Calculated properties

compound & symmetry & case & method & result \\
\hline
ordered Sn0.125Ge0.25Si0.625 & Pmm2 & ε_biax = -3.6% in the (100) plane & DFT-PBEsol & calculated E_g 0.00 eV \\
LaIr2Zn2 & I4/mmm & - & DFT-PBEsol & ΔE_f -0.33 eV atom⁻¹ \\